PET-OMat-S (machine-learned potential) run on intermetallic TiAg (space group #123) finished: energy relative to the R-3m order = -48.80 meV/atom
WC run on scheelite-type barium tungstate (space group #88) (remark: doubtful: it includes the strain energy of another functional's geometry) finished: formation energy = -2.78 eV per atom [experimental value: formation enthalpy -1634 kJ/mol, or -2.823 eV/atom (tetragonal)]
LDA run on Ta5Nb5Mn2 (space group Pmmm) (remark: doubtful: it includes the strain energy of another functional's geometry) finished: formation energy = 0.01 eV per atom
r2SCAN run on intermetallic Au₂Ag₆Bi (space group #71) finished: volume = 18.8 Å³ per atom